DFT results

TiN(111) with 1 ML O on the next N sites, H on 1/3 of the O, and adsorbed CF2, coverage 1.08 per nm², intact by r²SCAN+rVV10 (remark: an idealized termination; at best metastable, as a reacted form is lower in r2SCAN+rVV10) → shortest bond from adsorbate C to surface Ti 2.12 Å, shortest bond from adsorbate C to surface O 1.38 Å, largest change in C–F bond distance upon adsorption 0.063 Å